Simulation summary

formula	space group	case	theory	remark	γ$_{surf}$ [J/m²]
calcium erbium telluride Ca$_2$Er$_3$Te$_6$	C2/m	(001) facet	r2SCAN+rVV10	-	0.70
C6O3N6	P212121	(001) surface	r2SCAN+rVV10	perhaps lowered by a distortion	0.09
TaGeH (11$\bar{2}$1)	P$\bar{6}$m2	-	r2SCAN	-	1.91
monoclinic NiWO$_4$ (11$\bar{1}$)	-	-	r2SCAN+U	-	0.92
scandium zirconium nitride ScZr$_2$N$_2$	Immm	(001) facet	r2SCAN	-	1.92
intermetallic Gd$_3$Pd$_4$ (11$\bar{2}$0)	R$\bar{3}$	-	r2SCAN	-	1.22
cesium thallium manganese chloride CsTlMnCl$_4$	P4/nmm	(001) facet	r2SCAN+U	-	0.08
C$_2$F$_4$ (010)	P2$_1$/c	-	r2SCAN+rVV10	-	0.11
Ga$_4$As$_3$P (310)	P$\bar{4}$3m	-	r2SCAN+rVV10	-	1.08
AgMg2AlS4	I-42m	(101) surface	r2SCAN+rVV10	may be polar	1.01
barium calcium cobalt nitride BaCaCoN$_2$	C2/m	(11$\bar{1}$) facet	r2SCAN	-	0.65
intermetallic SrNiAl$_4$ (150)	Cmcm	no spin	r2SCAN	-	1.09
Cu$_2$SiSe$_3$ (0001)	P3$_1$	-	r2SCAN+D4	may be polar	0.57
intermetallic VMo$_3$ (110)	Fm$\bar{3}$m	-	r2SCAN	-	3.06
copper zinc indium sulfide Cu$_2$ZnIn$_2$S$_5$	Cm	(100) facet	r2SCAN	may be polar	0.68
antiperovskite Co$_3$InN (111)	-	-	r2SCAN	-	1.47